According to GGA-PBE, reidite (ZrSiO4) [I41/a] (+0.5% biaxial strain in the (001) plane) has a strain normal to the (001) plane of -0.469 %.

According to r²SCAN, SrBi2Ta2O9 [I4/mmm] (-1% equibiaxial strain in (001)) has a strain normal to the (001) plane of 1.060 %.

At the GGA-PBEsol level, FeMn3Zn4 [P4/mmm] (+2% biaxial strain in the (001) plane) shows a strain normal to the (001) plane of -2.821 %.

According to GGA-PBEsol, InAlSb2 [P-4m2] (-1.5% equibiaxial strain in (001)) has a strain normal to the (001) plane of 1.595 %.